Crystal  Symmetry  Case  Theory  Remark  Net spin moment of the cell [μB]  Largest spin moment on one atom [μB]
Sn₂S₃Se  P3m1, trigonal  arsenic replacing sulfur (site 2 of 3), (0001)-oriented, in-plane biaxial strain of +1%, 1 of 12 sites doped  PBEsol+D3(BJ)  doubtful  0.071  0.019